Simulation summary

1. SiO2 (amorphous, dried, strained exposed Si, 1.4 free OH/nm²), reaction HfCl4 → HfCl3* + Cl* (opening one of the surface's Si-O bonds), 1.45 nm² cell, gas at 10 Pa: transition-state theory on HSE06-D3(BJ)//r²SCAN+rVV10 (remark: r2SCAN+rVV10 missed its lab check on sticking probabilities; a higher saddle may lie on the way; one patch of a glass that a learned potential made; the slab has a lower form) common logarithm of the net per-site reaction rate in s⁻¹ at 150 °C, competition from other reactions ignored 4.2, common logarithm of the net per-site reaction rate in s⁻¹ at 250 °C, competition from other reactions ignored 4.1, common logarithm of the net per-site reaction rate in s⁻¹ at 350 °C, competition from other reactions ignored 4.1, common logarithm of the net per-site reaction rate in s⁻¹ at 450 °C, competition from other reactions ignored 4.0
2. OH-covered m-HfO2(-111) (terminal hydroxyls: 2.3 nm⁻², bridging hydroxyls: 2.3 nm⁻²), reaction O-H* + MoO2Cl2 → O-MoO2Cl* + HCl at a full inhibitor layer of butanethiol (bound by BuSH + OH* → C4H9S* + H2O; 3.8 per nm²), less one molecule per cell,, 1.31 nm² cell, gas at 10 Pa: transition-state theory on HSE06-D3(BJ)//r²SCAN+rVV10 (remark: not checked against measurements; from a constrained structure, not a true saddle; with estimated vibrations) Arrhenius activation energy of the reaction from the adsorbed state at 400 °C 1.29 eV, base-10 logarithm of the unimolecular rate constant from the adsorbed state in s⁻¹ at 400 °C 3.3, log10 γ (γ = reaction probability per collision) at 400 °C -0.6
3. a-Al2O3 with 7.2 F/nm², reaction F* + MoCl5 → Cl* + MoFCl4, 1.11 nm² cell, gas at 10 Pa: transition-state theory on HSE06-D3(BJ)//r²SCAN+rVV10 (remark: not checked against measurements; one patch of a glass that a learned potential made; other bonds change too; the slab has a lower form; with estimated vibrations) Arrhenius activation energy for desorption of the gaseous product at 250 °C 2.86 eV, lg(k_des/s⁻¹) for gaseous product desorption, T = 250 °C -10.5
4. pristine TiN(100), reaction Ru(cymene)(chd) → Ru(chd)* + cymene* (Ru(cymene)(chd) = (1,3-cyclohexadiene)(p-cymene)ruthenium) at a full inhibitor layer of acetylacetone (enol) (bound by Hacac → C5H7O2* + ½ H2; 3.4 per nm²), less one molecule per cell,, 1.78 nm² cell, gas at 10 Pa: transition-state theory on r²SCAN+rVV10 (remark: not checked against measurements; from a constrained structure, not a true saddle; its electronic state is in doubt; the final products' energy is unknown; with estimated vibrations) common logarithm of the net per-site reaction rate in s⁻¹ at 150 °C, competition from other reactions ignored -55.5, common logarithm of the net per-site reaction rate in s⁻¹ at 250 °C, competition from other reactions ignored -45.4, common logarithm of the net per-site reaction rate in s⁻¹ at 350 °C, competition from other reactions ignored -38.5
5. clean (10-10) surface of ruthenium, HfCl4 adsorbed on a full inhibitor layer of aniline (bound by aniline → C6H6N* + ½ H2; 3.3 per nm²), 0.92 nm² cell: rev-vdW-DF2//r²SCAN+rVV10 (remark: not checked against measurements; its electronic state is in doubt; r2SCAN+rVV10's magnetism here may be an artefact) energy change on adsorption of the intact molecule (negative if bound) -0.65 eV
6. bare W(110), reaction MoOF4 → MoOF3* + F* at a full inhibitor layer of butanethiol (bound by BuSH → C4H9S* + ½ H2; 6.1 per nm²), 1.48 nm² cell, gas at 10 Pa: transition-state theory on optB88-vdW//r²SCAN+rVV10 (remark: not checked against measurements; from a constrained structure, not a true saddle; the adsorbed precursor is ionized, so this holds only at about one per cell; the top may be a constrained point on the way into the layer; with estimated vibrations) Arrhenius activation energy of the reaction from the adsorbed state at 400 °C 1.99 eV, base-10 logarithm of the unimolecular rate constant from the adsorbed state in s⁻¹ at 400 °C -2.8
7. clean (111) surface of copper, reaction [CHO2]* + Ru(tmm)(CO)3 → [CHO2]Ru(tmm)(CO)2* + CO (Ru(tmm)(CO)3 = tricarbonyl(trimethylenemethane)ruthenium) at a full inhibitor layer of HCOOH (bound by HCOOH → CHO2* + ½ H2; 6.7 per nm²), less one molecule per cell,, 1.48 nm² cell: r²SCAN+rVV10 reacting Ru-O distance at the transition state 2.68 angstrom, reacting Ru-C distance at the transition state 2.57 angstrom